DFT results

crystal & space group & system & functional & remark & result \\
\hline
isolated neutral Cd–Xe atom pair & - & lowest state identified, negative values mean the xenon end is negative & scalar-relativistic r²SCAN & - & dipole moment with the atoms 0.8 Å apart -0.34 D; dipole moment with the atoms 0.9 Å apart -0.23 D; dipole moment with the atoms 1 Å apart 2.03 D; dipole moment with the atoms 1.1 Å apart 3.20 D; dipole moment with the atoms 1.2 Å apart 3.80 D; dipole moment with the atoms 1.3 Å apart 4.14 D \\
one Br atom on free-standing monolayer h-BN with a four-atom hole (one N and its three neighbours) whose 6 rim atoms are replaced by O & - & - & transition-state theory on rev-vdW-DF2 on r²SCAN+rVV10 geometries & not checked against measurements; the atom probably desorbs more easily than it passes; rough, by a factor of ten or more; no tunnelling & log_10[k(25 °C)/s⁻¹] for crossing the sheet-penetration barrier from the site where it lands -17.2; log_10[k(400 °C)/s⁻¹] for crossing the sheet-penetration barrier from the site where it lands -1.4 \\
a-InGaZnO (In:Ga:Zn = 2:1:1) & - & O atom (bonded to 1 Ga and 2 Zn; to 1 In, 1 Ga and 2 Zn without the defect; 2.64 Å from the defect) at interstitial H (charge -1; as a hydroxyl; nearest metals In at 2.5 Å, Zn at 2.6 Å, Ga at 2.6 Å, In at 2.6 Å and In at 3.0 Å) & DFT (r2SCAN) & such values missed their lab check; a learned potential made the glass; it may ionize in a larger cell; metals trap two of the electrons, and in HSE06 such forms are almost never as stable as charge +1; includes a lasting rearrangement of the glass & C_Q(¹⁷O) 4.92 MHz; asymmetry ηQ of the quadrupole coupling tensor 0.83 \\
Si3N4 & - & Si recoil, structure: β-Si3N4, coordination: 4 N, cell: 182 atoms, temperature: 0 K, knock-on direction: approx. 3° off [10-10], angle from direction to a bonded neighbor: 51°, impact parameter: 1.1 Å to Si 2.8 Å ahead, recoil energy: 35.7 eV, one trajectory & r²SCAN molecular dynamics & - & PKA displacement at t = 37.35 fs 2.97 angstrom; PKA displacement at t = 57.41 fs 3.25 angstrom; PKA displacement at t = 83.81 fs 3.28 angstrom; PKA displacement at t = 125.07 fs 2.96 angstrom; PKA displacement at t = 185.96 fs 2.71 angstrom \\
Al-terminated θ-CuAl2(100) under a thin melt-quenched SiO2 layer & - & layer of 39 atoms per nm², mean of 2 samples, cut with its top layer 1.09 Å above the next (Al) layer, 115 Å² surface cell & LAK + Boltzmann transport & the same calculation in r2SCAN missed its lab check on pure metals; a learned potential made the layer; the bare face reconstructs in this cell & complement of the specularity parameter, 1 - p (0 for specular scattering) 0.811; (ρ_film − ρ0)·t/2 for a thick film with two identical surfaces, averaged over current directions 12.06 μΩ cm nm; surface-scattering contribution to the resistivity–thickness product per surface, thick-film limit, current along [001] 10.61 μΩ cm nm; surface-scattering contribution to the resistivity–thickness product per surface, thick-film limit, current along [010] 13.52 μΩ cm nm \\
Si0.5Ge0.5(100)(2×1) with one Cl per dimer atom, after Cl-to-F exchange of 1.6 Cl/nm² & - & 1.23 nm² supercell & r²SCAN+rVV10 & one random arrangement of the alloy & average Bader charge, before surface modification, on surface Si atoms that receive 1 added F 0.89 e; post-modification mean Bader charge of surface Si bound to 1 added F 1.04 e; avg. length of intact Si–Ge/Si–Si back bonds, before modification, surface Si binding 1 added F 2.395 angstrom; post-modification mean length of intact back-bonds to Ge and Si at surface Si sites with 1 added F 2.394 angstrom \\
layered hexagonal AlN doped with 16.7 cat% In, held flat & - & on a wurtzite-phase (0001) template at 0% epitaxial strain, single quasirandom Al40In8N48 supercell & DFT-LDA & the same calculation in HSE06 missed its lab check & calculated band gap (counting any defect levels) 2.61 eV \\
α-Al2O3 & R-3c & Cr on Al's site, net spin 3 μB at charge 0 and 4 μB at charge -1 & hybrid DFT (HSE06) & - & (0/−) thermodynamic transition level above the valence band edge 5.94 eV; (0/−) thermodynamic transition level below the conduction band edge 2.18 eV \\
gaseous Mo(OC6H5)Cl4 & - & - & ωB97X-D3(BJ) & - & electric dipole magnitude 5.28 D \\
C2H6(a) → 2 CH3(a) step on a tetragonal MoSi2(112) slab with Si termination & - & - & RPBE//rev-vdW-DF2 & - & apparent activation energy relative to the gas-phase reactant 2.19 eV \\
HfO2, tetragonal, S.G. P42/nmc, 6.25% of cation sites occupied by Si & - & εxx = εyy = -3% referred to the polar phase's (001) plane, this phase's own lowest-energy orientation, one SQS realization, Hf30Si2O64 & DFT (r2SCAN) & not checked against measurements; the tetragonal cell is distorted, and is tetragonal only on average & pseudocubic lattice parameter, shortest axis 4.847 angstrom; intermediate pseudo-cubic cell parameter 5.139 angstrom; longest pseudocubic axis 5.291 angstrom \\
amorphous In-Ga-Zn oxide (In:Ga:Zn = 10:1:1) & - & O atom (bonded to 4 In at 2.16 to 2.29 Å), defect-free, quenched sample 3 & LAK on r²SCAN geometries & such values missed their lab check; a learned potential made the glass & C_Q(¹⁷O) -2.26 MHz \\
monoclinic HfO2 & P21/c & Sc on Hf's site, charge 0, spin 1/2, about C1 symmetry, nucleus: Sc with 7 O at 2.05 to 2.33 Å, part of the defect, 2.19 Å from the atom with the most spin & hybrid DFT (HSE06) & transition-metal guests' couplings missed their lab check; a lower, rearranged state exists & A(⁴⁵Sc) principal value of smallest magnitude -11.4 MHz; principal ⁴⁵Sc hyperfine coupling constant (second largest in magnitude) -11.8 MHz; largest-magnitude principal value of the ⁴⁵Sc hyperfine tensor -12.5 MHz; ⁴⁵Sc hyperfine A_iso (core-polarization term) 1.34 MHz \\
a-SiO2 with a surface OH coverage of 4.1 per nm² & - & reaction O-H* + AlMe2(OiPr) → O-AlMe(OiPr)* + CH4 (AlMe2(OiPr) = isopropoxodimethylaluminium) at a full inhibitor layer of (dimethylamino)trimethylsilane (bound by SiMe3(NMe2) + H* → SiC3H9* + C2H7N; 2.8 per nm²), surface cell area 1.45 nm² & ωB97M-V//r²SCAN+rVV10 & not checked against measurements; one patch of a glass that a learned potential made; the slab has a lower form & ETS relative to the separated reactants 0.19 eV; activation energy Ea referenced to the adsorbed state 0.93 eV; shift of the transition-state energy by the inhibitor, inhibited less uninhibited surface, each at its best site 1.13 eV; final-state energy with products adsorbed, relative to reactants at infinite separation -2.33 eV; E(separated products) − E(separated reactants) -2.15 eV \\
the reaction cyclo[C(CH2CH3)(SiI2)CHCHCHCH]* → cyclo[C(CH2CH3)(SiI)CHCHCHCH]* + I* on Ni-terminated δ-Ni2Si(100) (axes b < a < c) & - & - & RPBE//rev-vdW-DF2 & - & intrinsic activation energy of the surface step, from the adsorbed reactant 0.20 eV \\
non-crystalline SiCN hydrogenated to 39 at.% H (cell formula Si36N22C28H54) & - & reaction Si-N + CH3OH → Si-OCH3 + H-N of one molecule with one Si-N bond, at one 1.76 Å bond picked as typical, with the attacked Si bonded to 4 N, and the leaving N to 1 H and 2 Si at angles of 112° and 113° to the bond, in the product & r²SCAN+rVV10 & the glass is a bond-switching model; other bonds change too & separation between the Si under attack and the departing N 4.17 angstrom; r(Si_attacked–O_molecule) 1.72 angstrom; distance between the attacking molecule's oxygen and the transferring hydrogen 2.46 angstrom; interatomic distance between the departing N and the migrating H 1.01 angstrom \\